Ir–ring bond cleavage in Ir(cyclo[C(CHCH₃)CHCHCHCH])(CO)₂* on Ir(111) to give adsorbed Ir(CO)₂ and adsorbed cyclo[C(CHCH₃)CHCHCHCH] by rev-vdW-DF2 -> r(Ir···C) of the scissile bond in the transition structure 2.78 Å, magnitude of the TS imaginary frequency with the slab atoms held fixed 46 cm⁻¹, Q_ads^TS (Bader, net) -0.28 e, E_ZPE(TS) − E_ZPE(IS) -0.07 eV
hydrogen-terminated silicon (110) with one Si-H bond per top-layer atom, etch step (*Si)(*SiH)2SiF + H2O(g) → (*SiH)2SiF(OH) + *SiH (H2O breaking the Si-Si back bond), simulation cell of 1.25 nm² by HSE06-D3(BJ)//r2SCAN+rVV10 (remark: r2SCAN+rVV10 missed its lab check on barriers; a higher saddle may lie on the way) -> energy barrier from the adsorbed reactants to the transition state 1.27 eV, saddle-point energy relative to the separated-reactant asymptote 1.06 eV, backward activation energy Ea,b 1.46 eV
InGaZnO₄ (space group P2/m), Zn-on-Ga antisite, Ga and Zn ordered in rows, charge 0, spin 1/2, about Cs symmetry, nucleus: O with 3 Zn at 1.98 to 1.99 Å and 1 Ga at 2.00 Å, 2.62 Å from the atom with the most spin by HSE06 -> smallest-magnitude principal value of the ¹⁷O hyperfine tensor 3.77 MHz, ¹⁷O HFC principal value Aii (second largest in magnitude) 3.82 MHz, largest-magnitude principal value of the ¹⁷O hyperfine tensor -40.1 MHz, core-polarization contribution to the ¹⁷O isotropic hyperfine coupling constant 12.4 MHz
rutile TiO2 with 1 B for Ti and 1 F for O in 8 formula units, lowest arrangement found, stress-free, space group P1, the ideal rutile cell's axes a ≤ b by r2SCAN+rVV10 (remark: not checked against measurements; the cell is polar, so this may be a frozen ferroelectric's response; undoped rutile TiO2 comes out much too soft; includes local shifts around the defects) -> ionic polarisation (point-charge model, formal valences) 28.0 μC cm⁻²